## O vacancy with 2 H atoms added near the interface between orthorhombic Hf0.5Zr0.5O2(100) and amorphous SiO2, offset 3.0 Å from interface no. 1 toward the interior of the orthorhombic Hf0.5Zr0.5O2
TASK results
remark: one site in one model; a metastable level in HSE06; the passivant doesn't stay bonded at the defect; its depth differs with its charge; the same calculation in HSE06 missed its lab check
CTL (+3/+2) relative to the o-Hf0.5Zr0.5O2 VBM: 1.26 eV

## near-interface V_O–N defect in the o-Hf0.5Zr0.5O2(100)/a-Al2O3 stack, 0.7 Å into the a-Al2O3 from interface 1
TASK results
remark: one site in one model; a metastable level in HSE06; the defect moves or rebonds away from this site; includes a wider rearrangement of the stack; the same calculation in HSE06 missed its lab check
CTL (+1/0) relative to the o-Hf0.5Zr0.5O2 VBM: 2.05 eV